DFT results

We ran DFT (PBEsol) on TiFe3Al2 in #123 and found that its magnetic moment is 0.2 μB/atom.